DFT results

## amorphous InGaZnO4 of low density (5.24 g/cm³), In atom (neighbours O at 2.12, 2.14, 2.16, 2.18, 2.26 and 2.42 Å; nearest metal In at 3.16 Å; 4.45 Å from the defect) at an O vacancy (charge +1; the missing O was bonded to 1 In, 1 Ga and 1 Zn; nearest metals In at 1.8 Å, Zn at 2.1 Å, Ga at 2.8 Å, In at 3.0 Å and Ga at 3.3 Å)
HSE06 on r²SCAN geometries results
remark: not checked against measurements; a learned potential made the glass; this method's Ga and In couplings were 30 to 70% too small in two measured radicals; the isotropic part lacks core polarization; this form is never the stable one in HSE06
isotropic hyperfine constant A_iso of ¹¹⁵In: 74.3 MHz
¹¹⁵In hyperfine interaction along the principal axis of weakest coupling: 73.3 MHz
principal value of A(¹¹⁵In) with the second-largest magnitude: 73.7 MHz
strongest principal hyperfine coupling to the indium-115 nucleus: 76.0 MHz